Calculated properties

## uncovered (111) face of iridium, surface Ir atom (bonded to 9 Ir, and to Co of the adsorbate; 0.1 Å above the adsorbate-free surface's top heavy atom) beside intact adsorbed CoCp2, coverage 0.98 × 10¹⁴ cm⁻²
r2SCAN ΔSCF on r2SCAN+rVV10 geometries results
remark: its lab check passed, but had no case like this; partly dissociated, with a bond stretched by over 18%
Ir 4f7/2 core-level binding energy relative to EF (calibrated against one experimental peak): 60.35 eV
Ir 4f7/2 BE shift from the substrate signal: -0.46 eV
Ir 4f7/2 initial-state shift vs. the substrate line: -0.46 eV
Ir 4f7/2 final-state shift vs. the substrate line: 0.00 eV